Relaxed structures from a DFT study of interstitial O near the interface of amorphous HfO2 on amorphous In2O3

They can include metastable forms and reference structures, such as a clean host or a free molecule. Learned potentials proposed many of the starting structures, and made any amorphous part.

A periodic cell (Hf80In104O317, charge +2), relaxed in HSE06:
501
Lattice="11 11 0 -11 11 0 0 0 26.2338" pbc="T T T"
O -0.129 9.494 0.027
O -0.134 20.496 0.017
Hf -3.272 8.101 0.25
Hf 7.72 8.106 0.241
O -1.464 7.159 0.297
O -5.216 9.426 0.326
O 5.784 9.429 0.317
O -1.471 18.156 0.295
O 0.002 4.538 0.407
Hf -5.355 5.458 0.366
O 0 15.536 0.425
Hf -5.383 16.473 0.359
In 1.814 5.656 0.535
O 3.91 6.412 0.528
In 1.821 16.644 0.506
O 3.927 17.391 0.515
In 9.823 11.226 0.646
O 1.037 11.849 0.588
O -9.96 11.855 0.575
In -1.177 11.225 0.652
O -3.266 11.854 0.757
O 7.727 11.86 0.757
O 2.722 3.655 1.004
O 2.714 14.652 1
O -8.298 9.717 1.092
O 2.72 9.702 1.103
In -6.853 8.286 1.278
In 4.183 8.286 1.341
In 0.76 2.897 1.432
In -5.265 11.322 1.422
In 5.722 11.324 1.414
In 0.761 13.888 1.429
O -4.368 7.021 1.623
O 6.584 7.06 1.629
O -7.207 12.267 1.622
O 3.783 12.269 1.615
O -2.353 9.334 1.699
O 8.65 9.324 1.693
O -1.092 1.95 1.929
In -0.254 8.299 1.895
O -1.095 12.959 1.941
In -0.25 19.291 1.878
O 1.541 18.2 2.003
O 1.525 7.191 2.05
In -3.053 13.85 2.071
In 7.939 13.815 2.059
O -5.385 15.572 2.134
O 5.611 15.57 2.145
In -8.896 11.158 2.456
In 2.103 11.153 2.459
O -4.871 13 2.655
O 6.112 12.988 2.669
In -6.787 14.059 2.711
In 4.212 14.063 2.698
O 1.004 4.715 2.912
O 1.039 15.75 2.937
O -2.707 4.628 3.123
O 0.232 10.125 3.072
O 0.231 21.119 3.063
O -2.686 15.668 3.152
O 1.357 1.936 3.309
O -6.764 7.592 3.277
O 4.215 7.579 3.333
O -5.337 10.221 3.309
O 5.648 10.2 3.276
O 1.358 12.947 3.316
In -4.407 5.906 3.447
In -3.494 9.221 3.376
In 7.484 9.204 3.352
In -4.424 16.898 3.441
In -0.817 5.323 3.644
O -0.934 7.422 3.745
In -0.787 16.319 3.69
In 2.416 17.424 3.697
In 2.379 6.431 3.766
O -0.899 18.416 3.752
In -0.699 1.435 3.959
In -0.707 12.465 3.97
O 8.264 12.946 4.119
O -2.732 13.013 4.141
O 3.5 4.515 4.168
O 3.516 15.539 4.159
O -3.791 7.573 4.478
O 7.216 7.552 4.461
O -8.324 10.552 4.528
O 2.67 10.569 4.523
In 6.345 11.937 4.586
In -4.642 11.982 4.592
In 1.588 3.6 4.664
O -6.641 13.022 4.665
O 4.311 13.044 4.658
In 1.63 14.596 4.659
O -0.559 3.405 4.821
In -6.755 9.072 4.774
In 4.222 9.068 4.822
O -0.524 14.435 4.83
In 0.795 9.56 5.028
O -3.103 10.45 4.984
O 7.894 10.391 4.983
In 0.79 20.535 5.013
O 2.245 18.996 5.18
O 2.25 8.025 5.27
O -4.579 5.033 5.413
O -4.573 16.021 5.415
In -2.708 3.586 5.458
In -2.695 14.624 5.513
O 1.271 5.574 5.561
O 1.312 16.536 5.632
In -2.025 18.499 5.607
O -0.281 0.414 5.699
O -1.768 5.478 5.684
In -2.027 7.5 5.651
O -0.275 11.444 5.701
In -6.2 14.734 5.821
In 4.818 14.74 5.804
O -1.674 16.493 5.831
O 5.101 10.74 6.148
In -7.814 11.878 6.134
In 3.211 11.895 6.129
O -5.904 10.746 6.214
O -4.308 13.426 6.243
O 6.68 13.416 6.195
O 1.809 2.521 6.419
O -0.634 8.878 6.463
O 1.797 13.632 6.517
O -0.612 19.834 6.486
O -6.355 7.949 6.55
O 4.669 7.96 6.598
In -2.002 10.528 6.686
In 9.016 10.5 6.675
In 2.655 17.732 6.875
In -0.245 4.903 7.003
In 2.591 6.707 6.965
In -4.98 6.361 7.125
In 6.011 6.352 7.112
In -0.102 15.779 7.054
O 4.165 5.239 7.2
O 7.638 7.815 7.185
O -3.405 7.85 7.204
O 4.186 16.228 7.199
O -1.373 14.03 7.418
In 0.317 1.581 7.535
O -1.353 3.092 7.472
In 0.336 12.521 7.539
O -6.811 13.37 7.462
O 4.22 13.359 7.454
O -9.122 10.917 7.65
O 1.919 10.94 7.595
In -5.045 12.329 7.826
In 6.017 12.37 7.838
In -5.305 9.348 7.857
In 5.71 9.358 7.851
O 1.547 4.984 8.137
O -3.594 10.762 8.095
O 7.414 10.757 8.055
O -0.903 6.429 8.296
O 1.613 16.11 8.283
O -0.86 11.047 8.407
O 10.129 11.081 8.407
O 1.762 18.775 8.43
O 1.681 7.663 8.544
In 2.95 14.588 8.51
In 2.957 3.606 8.562
O -3.74 5.165 8.618
In 0.365 9.226 8.6
O -3.783 16.156 8.592
O -1.054 17.122 8.564
In 0.42 20.323 8.593
O 4.728 10.949 8.96
O -6.314 10.966 9.021
In -2.697 7.126 9.07
O -5.159 7.673 9.078
O 5.926 7.69 9.109
In -2.88 18.228 9.141
In -2.479 14.341 9.229
O 1.485 2.173 9.375
In -2.318 3.484 9.358
O 1.493 13.162 9.392
In 2.69 11.319 9.57
In -8.346 11.374 9.628
O -4.424 13.377 9.551
O 6.605 13.392 9.57
O -1.409 19.793 9.647
In 0.694 6.038 9.708
O -1.443 8.836 9.705
O -0.592 15.242 9.681
O -0.631 16.63 9.82
In -2.369 10.779 10.013
In 8.647 10.765 9.992
In 1.7 17.341 9.977
O -0.603 4.381 10.05
O 4.032 4.216 10.176
O 3.993 15.284 10.151
In -4.99 15.508 10.18
In 5.996 15.486 10.156
O -9.593 9.948 10.447
O 1.407 9.94 10.386
O -1.703 1.794 10.635
O -1.658 12.828 10.565
O -4.354 10.008 10.837
O 6.722 9.971 10.783
In -5.439 11.829 10.839
In 5.667 11.765 10.8
In 0.332 2.885 11.098
O -3.096 7.279 11.15
In -5.274 7.991 11.115
In 0.424 13.872 11.118
O 3.316 18.267 11.148
In 5.639 8.014 11.181
O 3.7 12.078 11.247
O -3.154 15.262 11.235
O -3.099 18.339 11.209
O -3.245 4.238 11.325
O 3.554 7.429 11.274
O 0.44 7.151 11.425
O -7.398 12.154 11.351
O 1.657 4.743 11.531
O 1.666 15.754 11.511
O 0.544 18.213 11.501
O -5.305 5.93 11.708
O 5.734 5.908 11.723
In -1.332 8.257 11.815
In -1.274 19.236 11.784
In 1.965 8.595 11.862
In 3.645 5.421 11.965
O 9.063 10.244 12.045
In 1.968 19.686 12.002
O -2.007 10.27 12.076
In 3.694 16.353 12.095
O -4.244 12.212 12.432
In -2.691 13.599 12.384
In 8.26 13.575 12.442
O 6.744 12.142 12.484
O 0.951 1.595 12.72
In -3.366 5.853 12.737
O -0.741 14.702 12.738
In -3.325 16.858 12.715
O 1.153 12.753 12.781
O -0.781 3.677 12.885
In 0.2 5.503 12.917
In 3.206 13.08 12.965
In 0.245 16.553 12.985
O -5.22 8.651 13.121
In -7.97 13.258 13.058
O -6.555 14.717 13.105
O 4.451 14.664 13.147
O 5.796 8.722 13.175
In 7.22 10.234 13.239
In -3.908 10.268 13.152
O 0.166 8.997 13.303
In 10.485 11.022 13.318
O 0.198 20.095 13.332
O -1.534 6.765 13.382
O -1.49 17.777 13.363
O 3.085 9.089 13.533
O -7.842 9.139 13.573
In -0.832 10.767 13.719
O -1.691 12.624 13.976
O 9.261 12.565 14.015
O -3.783 14.467 14.132
O 1.622 3.903 14.213
O 3.979 6.097 14.155
O 7.181 14.457 14.183
O 3.959 17.111 14.164
O 1.476 15.146 14.274
Hf 0.186 13.668 14.535
Hf 0.12 2.664 14.609
O -4.308 5.99 14.578
O -2.225 9.345 14.636
O -7.338 12.04 14.607
O 3.689 11.963 14.604
O -4.253 16.997 14.554
O 0.76 6.383 14.735
Hf 4.49 8.106 14.711
O 8.722 9.301 14.685
O 0.803 17.572 14.747
Hf -6.468 8.131 14.754
In 2.225 10.429 14.808
Hf -5.579 15.324 14.786
In -8.731 10.482 14.886
Hf 5.4 15.3 14.856
O 0.51 0.577 15.125
Hf -0.549 7.946 15.145
O -4.091 11.344 15.105
O 0.514 11.553 15.123
O 6.898 11.358 15.162
Hf -0.543 19.088 15.15
Hf 2.444 5.492 15.515
Hf 2.408 16.561 15.542
Hf -3.03 13.223 15.588
Hf 7.934 13.2 15.624
O -1.296 14.628 15.613
O -1.329 3.622 15.666
O 1.173 8.832 15.709
O -4.745 8.441 15.762
O 6.137 8.398 15.823
O 1.222 19.905 15.753
O 3.617 3.87 15.927
O 3.569 14.892 15.925
O -7.078 9.782 16.064
O 3.822 9.754 16.088
Hf 4.924 11.607 16.218
Hf -6.048 11.658 16.196
O -5.07 13.614 16.235
O -1.808 6.491 16.255
O 3.309 7.197 16.308
O 5.887 13.608 16.273
O -1.762 17.543 16.25
O 3.362 18.241 16.336
Hf -3.843 17.842 16.427
Hf -3.854 6.82 16.46
Hf -2.943 10.047 16.487
Hf 8.088 10.087 16.496
O -1.836 11.792 16.539
O 0.939 13.465 16.549
O 0.9 2.465 16.609
O 9.15 11.837 16.598
O -5.297 5.347 16.723
O -5.277 16.355 16.681
O -1.022 9.237 16.868
O -0.954 20.374 16.907
Hf -1.586 15.746 17.25
Hf -1.617 4.714 17.305
Hf 0.1 0.79 17.412
O 1.756 5.062 17.364
Hf 2.261 8.545 17.373
Hf 0.109 11.831 17.401
O -2.944 14.243 17.436
O 1.734 16.089 17.381
Hf 2.26 19.541 17.421
O -2.973 3.219 17.487
O -4.731 10.735 17.471
O 6.25 10.708 17.484
O -7.328 12.182 17.621
O 3.652 12.172 17.632
Hf 2.574 14.158 17.647
Hf 2.585 3.138 17.651
O 7.825 8.38 17.744
O -3.229 8.358 17.768
O -9.467 10.441 17.89
O 1.467 10.428 17.883
Hf -4.741 14.996 17.988
Hf 6.243 14.981 18.031
O 0.66 7.484 18.119
O 0.652 18.507 18.133
O -3.341 16.618 18.228
O -3.355 5.606 18.259
O -6.581 14.45 18.556
O 4.397 14.444 18.567
O -0.381 4.451 18.785
Hf -1.077 8.608 18.826
O -2.503 10.362 18.803
O 8.483 10.375 18.829
O -0.392 15.455 18.769
Hf -1.096 19.624 18.825
O 1.493 12.708 18.93
O 1.512 1.695 18.951
O -0.922 12.566 19.035
O -0.904 1.553 19.054
Hf -4.425 9.681 19.128
Hf 6.574 9.671 19.132
O -7.81 9.079 19.201
O 3.166 9.07 19.176
Hf 1.213 5.831 19.358
O 5.84 7.842 19.374
O -5.171 7.858 19.4
Hf -8.063 11.177 19.384
Hf 2.916 11.165 19.377
Hf 1.193 16.837 19.373
O 3.115 17.327 19.549
O 2.147 3.906 19.635
O 3.136 6.309 19.563
O 2.132 14.913 19.64
O -1.969 7.206 19.915
O -6.015 10.743 19.915
O 4.965 10.71 19.927
O -1.97 18.208 19.914
Hf 0.251 2.931 20.141
Hf 0.233 13.941 20.136
O -4.849 15.459 20.075
O 6.129 15.456 20.097
Hf -3.864 6.402 20.235
Hf -3.858 17.391 20.217
O -0.503 9.899 20.257
O -0.503 20.9 20.255
Hf -2.04 11.575 20.436
Hf 8.953 11.588 20.445
Hf -6.985 7.691 20.512
Hf 4.022 7.699 20.5
Hf -6.889 14.665 20.527
Hf 4.091 14.651 20.54
O 0.476 7.422 20.627
O -3.774 12.786 20.622
O 7.215 12.791 20.625
O 0.476 18.423 20.641
O -7.325 12.703 20.8
O 3.666 12.689 20.79
O -3.791 10.229 21.058
O 7.194 10.232 21.069
O 0.29 4.899 21.179
O -9.07 10.752 21.217
O 1.921 10.75 21.213
O 0.274 15.899 21.177
O -2.573 5.122 21.292
O -2.569 16.125 21.293
O -1.393 2.455 21.358
O -1.397 13.451 21.354
O -5.539 6.65 21.495
O 5.468 6.658 21.488
Hf -5.353 11.77 21.549
Hf 5.638 11.759 21.549
Hf 0.84 9.087 21.731
Hf 0.838 20.097 21.732
Hf -1.096 6.515 21.845
Hf -3.551 14.486 21.85
Hf -1.104 17.525 21.848
Hf 7.436 14.489 21.856
O 1.107 2.463 21.997
O 3.207 4.701 21.983
O -3.208 7.561 22.03
O 2.773 8.084 22.031
O 1.102 13.464 21.991
O 3.198 15.706 21.985
O -3.203 18.566 22.028
O 2.767 19.088 22.038
O -5.613 13.844 22.148
O 5.371 13.839 22.156
O -1.666 11.097 22.389
O 9.333 11.099 22.392
O -0.991 8.495 22.645
O -0.993 19.504 22.65
O -6.729 10.928 22.744
O 4.262 10.929 22.749
Hf -8.505 12.07 22.815
Hf 2.484 12.067 22.817
Hf -2.95 9.538 22.902
Hf 8.046 9.54 22.901
Hf 1.332 4.434 23.008
Hf 1.323 15.434 23.006
O -4.561 4.791 23.195
O 0.698 6.458 23.161
O -4.554 15.791 23.189
O 0.69 17.455 23.162
Hf -0.76 1.765 23.296
Hf -0.763 12.762 23.296
Hf -4.579 6.819 23.377
Hf 6.43 6.815 23.372
O -4.209 11.313 23.537
O 6.787 11.315 23.535
O -2.782 13.769 23.533
O 8.216 13.771 23.533
O -4.856 8.847 23.634
O 6.144 8.844 23.636
Hf -6.566 15.393 23.632
Hf 4.428 15.394 23.637
O 1.137 9.026 23.828
O -10.161 11.59 23.837
O 0.833 11.587 23.835
O -7.984 13.814 23.825
O 3.005 13.813 23.823
O 1.137 20.03 23.828
O -1.703 6.233 23.928
O 4.521 6.441 23.937
O -1.712 17.238 23.93
O 4.51 17.444 23.929
O -0.223 3.627 24.001
Hf 2.596 7.306 23.994
O -0.225 14.627 24.007
Hf 2.591 18.311 23.994
O 2.497 5.212 24.508
O 2.49 16.21 24.51
Hf -5.98 10.302 24.551
Hf 5.015 10.295 24.552
Hf -0.533 7.851 24.698
Hf -0.536 18.857 24.696
O -2.425 8.971 24.806
O 8.568 8.977 24.808
O -7.506 8.916 24.946
O 3.493 8.918 24.931
O -7.841 11.448 24.873
O 3.148 11.443 24.879
O -1.63 12.105 25.038
O 9.365 12.107 25.036
Hf -3.553 12.749 25.122
Hf 7.441 12.747 25.113
In -1.568 4.682 25.319
In -1.564 15.691 25.326
O -4.13 6.568 25.387
O -4.13 17.561 25.393
Hf 1.749 10.13 25.533
Hf -9.261 10.154 25.522
O -5.992 14.874 25.517
O 5.003 14.87 25.518
O 1.262 7.323 25.598
O -5.496 12.097 25.618
O 5.497 12.097 25.613
O 1.252 18.316 25.588
In -7.424 13.242 25.894
In 3.571 13.239 25.888
O -3.142 3.585 26.216
O -3.125 14.58 26.225

A periodic cell (Hf80In104O317, charge +1, net moment 1 μB), relaxed in HSE06:
501
Lattice="11 11 0 -11 11 0 0 0 26.2338" pbc="T T T"
O -0.135 9.508 0.014
O -0.132 20.493 0.015
Hf 7.706 8.104 0.219
Hf -5.437 5.52 0.34
O -1.466 7.185 0.324
Hf -3.269 8.124 0.259
O 5.763 9.425 0.313
O -5.205 9.473 0.299
O -1.483 18.159 0.276
O -0.002 4.537 0.389
O -0.027 15.55 0.399
Hf -5.362 16.46 0.352
In 1.822 5.642 0.518
O 3.925 6.403 0.487
In 1.788 16.665 0.532
O 3.863 17.458 0.543
In 9.817 11.224 0.637
O -9.966 11.845 0.578
O 1.008 11.873 0.59
In -1.186 11.239 0.69
O 7.72 11.832 0.732
O -3.281 11.897 0.777
O 2.703 3.655 0.995
O 2.69 14.674 1.005
O -8.277 9.69 1.119
O 2.712 9.736 1.084
In 4.123 8.274 1.31
In 0.74 2.896 1.419
In -6.751 8.32 1.363
In 5.705 11.336 1.395
In -5.281 11.356 1.419
In 0.726 13.912 1.436
O 6.599 7.039 1.598
O -4.501 7.139 1.621
O -7.227 12.278 1.611
O 3.766 12.295 1.614
O 8.639 9.339 1.657
O -2.36 9.371 1.694
O -1.119 1.957 1.917
In -0.223 8.296 1.881
In -0.283 19.315 1.877
O 1.591 7.213 2.01
O -1.129 12.989 1.982
In 7.932 13.867 2.03
In -3.097 13.867 2.082
O -5.432 15.585 2.141
O 5.599 15.622 2.11
O 1.454 18.162 2.063
In -8.912 11.164 2.455
In 2.084 11.174 2.456
O 6.117 13.02 2.609
O -4.904 13.012 2.687
In -6.825 14.069 2.71
In 4.229 14.091 2.681
O 0.99 4.746 2.903
O 0.919 15.686 2.92
O -2.706 4.729 2.975
O 0.256 10.095 3.036
O 0.199 21.145 3.06
O -2.793 15.69 3.172
O 1.324 1.959 3.292
O 4.258 7.548 3.314
In 7.476 9.265 3.312
O -5.366 10.226 3.269
O 5.637 10.248 3.271
O 1.309 12.946 3.326
In -4.409 5.932 3.426
O -6.801 7.613 3.352
In -3.508 9.274 3.373
In -4.57 16.983 3.453
In -0.846 5.334 3.624
In -0.882 16.359 3.613
O -0.886 7.437 3.741
In 2.388 17.473 3.75
O -1.006 18.451 3.705
In 2.359 6.433 3.754
In -0.738 1.471 3.95
In -0.743 12.58 4.038
O 8.233 13.056 4.114
O 3.503 15.537 4.126
O 3.471 4.542 4.164
O -2.768 13.075 4.179
O -3.763 7.595 4.432
O 7.108 7.647 4.439
O -8.37 10.603 4.522
O 2.689 10.572 4.505
In -4.708 11.984 4.618
In 6.355 11.994 4.57
O 4.388 13.059 4.646
In 1.623 14.608 4.632
In 1.562 3.613 4.657
O -6.727 13.044 4.653
O -0.579 3.438 4.812
In -6.809 9.105 4.833
In 4.235 9.058 4.802
O 7.92 10.47 4.929
In 0.793 9.572 4.999
O -3.123 10.497 4.987
O -0.54 14.514 4.99
In 0.759 20.597 5.022
O 2.246 8.033 5.224
O 2.222 19.079 5.251
O -4.589 5.047 5.404
O -4.664 16.093 5.433
In -2.879 14.732 5.468
O 1.387 16.619 5.526
In -2.708 3.602 5.554
O 1.258 5.595 5.562
In -2.019 7.54 5.627
In -2.124 18.589 5.568
O -0.311 0.483 5.707
O -1.789 5.508 5.661
O -0.267 11.47 5.694
O -1.782 16.582 5.691
In -6.274 14.748 5.829
In 4.8 14.764 5.816
O -5.957 10.699 6.148
O 5.112 10.725 6.15
In 3.269 11.892 6.107
In -7.82 11.9 6.153
O 6.696 13.414 6.244
O -4.467 13.457 6.201
O 1.797 2.551 6.421
O -0.638 8.921 6.444
O 1.901 13.543 6.394
O -0.687 19.895 6.439
O -6.395 7.955 6.623
O 4.602 7.967 6.613
In -1.997 10.594 6.686
In 8.982 10.567 6.669
In -0.15 15.963 6.811
In 2.67 17.778 6.937
In -0.258 4.965 6.993
In 2.576 6.744 6.951
In -4.979 6.391 7.142
O 4.116 5.243 7.22
In 5.94 6.382 7.202
O -3.407 7.887 7.153
O 7.56 7.894 7.16
O 4.18 16.25 7.219
In 0.303 1.639 7.543
O -1.377 3.151 7.473
In 0.512 12.454 7.53
O -6.838 13.365 7.498
O 4.235 13.409 7.482
O -2.18 14.006 7.507
O -9.143 10.936 7.649
O 1.997 10.892 7.617
In 5.686 9.407 7.834
O -0.754 14.167 7.811
In -5.306 9.417 7.864
In 6.016 12.428 7.911
In -4.982 12.492 7.955
O 1.519 5.004 8.136
O -3.603 10.847 8.08
O 7.408 10.799 8.075
O 1.543 16.044 8.123
O -0.951 6.443 8.312
O -0.831 11.096 8.399
O 10.104 11.141 8.406
O 1.496 18.698 8.377
O 1.652 7.682 8.528
O -1.208 16.957 8.5
In 2.944 3.642 8.576
O -3.756 5.179 8.623
In 0.367 9.264 8.604
In 2.963 14.649 8.555
In 0.427 20.43 8.561
O -3.861 16.261 8.689
O -6.314 10.985 9.013
O 4.744 11.003 9.023
In -2.742 7.21 9.065
O -5.055 7.734 9.078
O 5.91 7.777 9.101
In -2.837 18.271 9.073
O 1.483 2.184 9.382
In -2.305 3.556 9.387
O 1.567 13.152 9.41
In -2.039 15.072 9.475
In 2.729 11.34 9.635
In -8.325 11.4 9.633
O 6.583 13.426 9.647
In 0.61 17.194 9.563
O -1.367 19.807 9.631
In 0.674 6.066 9.698
O -1.457 8.898 9.671
O -4.578 13.36 9.767
In 8.623 10.817 10.001
In -2.371 10.887 9.986
O -0.572 4.395 10.074
O 4.005 4.282 10.175
O 3.978 15.334 10.194
In -4.986 15.405 10.235
In 6.002 15.496 10.188
O -9.569 9.942 10.416
O 1.41 9.965 10.401
O -0.249 15.523 10.534
O -1.698 1.832 10.626
O -1.67 12.95 10.592
O -4.332 10.038 10.851
O 6.7 10.038 10.85
In -5.467 11.81 10.93
In 5.611 11.843 10.909
In 0.35 2.89 11.118
In -5.307 8.045 11.135
In 0.323 13.625 11.145
O -3.066 7.328 11.159
In 5.63 8.035 11.154
O -3.07 18.379 11.162
O -3.203 4.267 11.336
O -7.418 7.428 11.251
O 3.554 7.45 11.267
O -3.112 15.338 11.329
O 0.446 7.172 11.411
O -7.434 12.135 11.399
O 3.642 12.167 11.359
O 0.571 18.077 11.419
O 1.66 4.753 11.564
O 5.731 5.92 11.701
O -5.228 5.953 11.7
In -1.312 8.298 11.777
In -1.243 19.262 11.753
In 1.976 8.611 11.87
In 2.032 19.6 11.89
In 3.646 5.439 11.966
O -1.945 10.325 12.02
O 9.09 10.263 12.019
In 3.758 16.471 12.06
O 1.916 15.347 12.157
In -2.716 13.604 12.435
O -4.237 12.194 12.516
O 6.791 12.173 12.522
In 8.297 13.602 12.457
O 0.944 1.584 12.739
In -3.334 5.903 12.729
In -3.384 16.976 12.717
O 0.968 12.488 12.812
In 0.11 16.448 12.807
O -0.762 3.687 12.905
In 0.201 5.525 12.916
In 3.063 13.306 13.039
O -0.756 14.597 12.978
In -7.973 13.261 13.099
O -6.536 14.709 13.103
O 4.572 14.7 13.134
O -5.158 8.685 13.168
O 5.839 8.672 13.169
In 7.23 10.231 13.197
In -3.809 10.268 13.189
O 0.232 20.021 13.241
O 0.208 9.006 13.275
In 10.493 10.963 13.35
O -1.499 17.799 13.329
O -1.506 6.81 13.381
O 3.121 9.106 13.532
O -7.852 9.094 13.56
In -0.667 10.85 13.556
O -1.746 12.549 14.044
O 9.292 12.548 14.018
O 3.974 6.098 14.147
O 1.643 3.882 14.225
O -3.792 14.443 14.19
O 7.251 14.464 14.215
O 1.718 14.809 14.242
O 3.988 17.122 14.165
Hf 0.137 2.64 14.602
O -4.279 5.999 14.576
O 8.778 9.288 14.636
O -2.178 9.399 14.613
O -7.347 12.011 14.63
O 3.654 12.041 14.602
Hf 0.12 13.585 14.608
O -4.269 16.991 14.565
O 0.768 17.34 14.638
O 0.774 6.394 14.734
Hf -6.44 8.123 14.723
Hf 4.506 8.108 14.705
In 2.253 10.467 14.792
Hf -5.577 15.302 14.796
Hf 5.453 15.294 14.834
In -8.733 10.418 14.86
Hf -0.541 7.985 15.123
O 6.915 11.328 15.143
O -10.474 11.521 15.131
Hf -0.544 18.979 15.088
O -4.101 11.33 15.16
O 0.493 11.52 15.208
Hf 2.448 5.49 15.51
Hf 2.444 16.541 15.513
Hf -3.052 13.182 15.638
Hf 7.957 13.172 15.626
O -1.296 3.592 15.681
O 1.197 8.85 15.69
O -1.3 14.577 15.694
O 1.215 19.769 15.69
O -4.736 8.434 15.791
O 6.174 8.4 15.809
O 3.622 3.861 15.929
O 3.611 14.905 15.95
O -7.1 9.741 16.076
O 3.85 9.762 16.061
O -1.794 6.488 16.249
Hf -6.05 11.622 16.205
Hf 4.928 11.622 16.189
O -1.769 17.501 16.229
O 3.326 7.195 16.306
O -5.088 13.589 16.274
O 5.909 13.588 16.267
O 3.363 18.194 16.33
Hf -3.847 17.822 16.435
Hf -3.84 6.813 16.467
Hf -2.923 10.035 16.487
Hf 8.098 10.043 16.461
O 0.925 2.43 16.595
O -1.848 11.784 16.612
O 9.166 11.79 16.59
O 0.936 13.467 16.596
O -5.268 5.341 16.73
O -5.28 16.344 16.69
O -1.01 9.217 16.87
O -0.959 20.293 16.868
Hf -1.606 4.709 17.294
Hf -1.6 15.722 17.289
Hf 0.112 0.771 17.401
O 1.763 5.046 17.36
Hf 2.263 8.542 17.359
Hf 0.114 11.813 17.428
O 1.742 16.081 17.356
Hf 2.266 19.511 17.393
O -2.958 3.205 17.484
O -4.733 10.704 17.493
O 6.26 10.706 17.462
O -2.959 14.222 17.49
Hf 2.591 3.12 17.645
O -7.317 12.159 17.64
O 3.656 12.159 17.621
Hf 2.591 14.155 17.646
O 7.825 8.357 17.744
O -3.204 8.344 17.787
O -9.46 10.411 17.835
O 1.469 10.41 17.908
Hf -4.752 14.982 18.001
Hf 6.258 14.968 18.027
O 0.677 7.474 18.113
O 0.664 18.485 18.139
O -3.346 16.611 18.237
O -3.335 5.59 18.27
O -6.587 14.436 18.561
O 4.417 14.417 18.575
O -0.373 4.439 18.777
Hf -1.071 8.594 18.83
O -2.489 10.344 18.824
O 8.495 10.353 18.812
O -0.381 15.448 18.786
Hf -1.094 19.606 18.801
O 1.512 1.663 18.948
O -0.902 1.542 19.039
O 1.507 12.692 18.952
Hf -4.409 9.655 19.134
Hf 6.575 9.67 19.108
O -0.913 12.561 19.064
O -7.831 9.046 19.193
O 3.184 9.058 19.162
Hf 1.218 5.818 19.35
O -5.166 7.832 19.403
O 5.842 7.839 19.367
Hf -8.06 11.146 19.373
Hf 2.926 11.157 19.374
Hf 1.208 16.827 19.371
O 2.145 3.885 19.627
O 3.141 6.288 19.565
O 2.143 14.905 19.635
O 3.136 17.297 19.564
O -1.963 7.194 19.924
O -6.023 10.692 19.931
O 4.972 10.711 19.919
O -1.951 18.187 19.907
Hf 0.253 2.915 20.129
Hf 0.245 13.93 20.149
O -4.853 15.449 20.082
O 6.136 15.452 20.101
Hf -3.86 6.387 20.24
Hf -3.854 17.388 20.213
O -0.484 20.881 20.231
O -0.498 9.891 20.265
Hf -2.037 11.569 20.448
Hf 8.957 11.574 20.427
Hf -6.977 7.678 20.516
Hf 4.022 7.689 20.489
Hf -6.892 14.647 20.528
Hf 4.099 14.648 20.541
O 0.476 7.417 20.618
O -3.774 12.776 20.629
O 7.218 12.782 20.615
O 0.5 18.398 20.652
O -7.311 12.68 20.783
O 3.67 12.685 20.8
O -3.79 10.224 21.068
O 7.2 10.225 21.051
O 0.293 4.89 21.17
O -9.06 10.734 21.215
O 1.93 10.739 21.217
O 0.286 15.889 21.187
O -1.39 2.442 21.343
O -2.566 5.114 21.304
O -2.57 16.117 21.291
O -1.395 13.448 21.372
O -5.534 6.643 21.519
O 5.469 6.651 21.475
Hf -5.36 11.755 21.543
Hf 5.645 11.75 21.546
Hf 0.84 9.081 21.727
Hf 0.847 20.08 21.727
Hf -1.091 6.511 21.844
Hf -1.095 17.511 21.843
Hf -3.554 14.479 21.851
Hf 7.443 14.476 21.85
O 1.113 2.449 21.984
O 3.202 4.688 21.975
O -3.202 7.555 22.033
O 2.772 8.075 22.023
O 1.108 13.457 22
O 3.207 15.703 21.992
O -3.206 18.565 22.012
O 2.781 19.066 22.05
O -5.618 13.834 22.149
O 5.379 13.832 22.157
O -1.664 11.093 22.402
O 9.339 11.083 22.37
O -0.992 8.491 22.649
O -0.987 19.493 22.636
O 4.263 10.922 22.745
O -6.727 10.93 22.751
Hf -8.51 12.054 22.816
Hf 2.491 12.063 22.813
Hf -2.954 9.535 22.904
Hf 8.048 9.531 22.886
Hf 1.332 4.423 22.995
Hf 1.329 15.431 23.018
O -4.548 4.778 23.206
O 0.695 6.449 23.151
O -4.56 15.786 23.184
O 0.687 17.447 23.182
Hf -0.758 1.747 23.281
Hf -0.765 12.758 23.311
Hf -4.552 6.806 23.393
Hf 6.423 6.813 23.355
O -4.203 11.308 23.549
O 6.786 11.302 23.518
O 8.225 13.749 23.516
O -2.783 13.779 23.546
O -4.856 8.836 23.635
O 6.143 8.838 23.634
Hf -6.571 15.389 23.627
Hf 4.438 15.386 23.637
O 1.133 9.021 23.825
O -10.163 11.576 23.826
O 0.836 11.583 23.841
O -7.993 13.806 23.819
O 3.006 13.814 23.825
O 1.142 20.02 23.826
O -1.71 6.234 23.937
O 4.511 6.441 23.908
O -1.721 17.236 23.912
O -0.222 3.613 23.983
Hf 2.59 7.302 23.987
O -0.226 14.623 24.006
O 4.542 17.426 23.991
Hf 2.604 18.305 24.011
O 2.494 5.206 24.498
O 2.496 16.213 24.514
Hf -5.975 10.3 24.557
Hf 5.01 10.29 24.551
Hf -0.537 7.854 24.702
Hf -0.536 18.852 24.687
O -2.435 8.969 24.81
O 8.574 8.975 24.79
O -7.498 8.918 24.931
O 3.479 8.918 24.928
O -7.849 11.436 24.883
O 3.147 11.451 24.874
O 9.372 12.085 25.017
O -1.636 12.112 25.06
Hf 7.446 12.726 25.103
Hf -3.561 12.756 25.126
In -1.57 4.657 25.294
In -1.591 15.691 25.306
O -4.11 6.563 25.415
O -4.131 17.558 25.368
Hf -9.242 10.116 25.541
Hf 1.731 10.151 25.515
O -6.005 14.872 25.51
O 4.979 14.888 25.535
O 1.248 7.307 25.59
O -5.505 12.117 25.61
O 5.488 12.102 25.596
O 1.258 18.338 25.601
In -7.439 13.242 25.885
In 3.55 13.253 25.892
O -3.119 3.542 26.176
O -3.165 14.61 26.229
